First-principles data

Na2GaBO4 (I-4) / hybrid DFT (HSE06) / theoretical minimum direct band gap 5.894 eV / mh* (harmonic average over directions) 2.472 m_e
Zr4TiHfSi4 (P4/m) / DFT-PBEsol / density of states within about 0.2 eV of the Fermi energy 0.883 states/eV per atom / isotropic shear modulus μ (Hill approximation) 97.75 GPa / VRH-averaged elastic modulus E 239.8 GPa / elastic stiffness coefficient c11 284.8 GPa / elastic stiffness coefficient c12 68.04 GPa / elastic stiffness coefficient c13 101.3 GPa
Ag5SbO4S (P4/nmm) / WC / density of states within about 0.4 eV of the Fermi energy 0.151 states/eV per atom
Al4Fe3Ru (P4/mmm) / vdW-DF2 / V/N 12.9 Å³ per atom
PdRuGe2Si2 (R-3m) / DFT (LDA) (remark: doubtful: it includes the strain energy of another functional's geometry) / formation energy from the elements -0.21 eV atom⁻¹
3R-tantalum diselenide, pressure: 4 GPa / MS-B86bl / density of states within about 0.2 eV of the Fermi energy 0.750 states/eV per atom / ⟨vF⟩ 2.984 10⁵ m/s
C14H20AgF12N2O2 (P2/c) / SevenNet-l3i5+D3(BJ) (machine-learned potential) / V/N 9.6 Å³ per atom
α-boron oxide, P31 before optimization / TPSS (remark: doubtful: it includes the strain energy of another functional's geometry) / energy relative to the P3121 phase -0.03 meV/atom